Crystal & Symmetry & System & Method & Result \\
\hline
Ag2ZnSnS4 & I-42m & at 3 GPa & HSE & volume change -4.517 % \\
monoclinic ScNb$_{4}$ & #12 & - & MACE-MPA-0 (machine-learned potential) & volume 18.9 Å3/atom \\
orthorhombic Ta$_{6}$MoW$_{4}$Ru & #44 & - & WC & density of states within about 0.4 eV of the Fermi energy 0.556 states/eV per atom \\
tetragonal InAl$_{4}$Sb$_{4}$As & #82 & - & LDA & formation energy from the elements -0.20 eV atom⁻¹ \\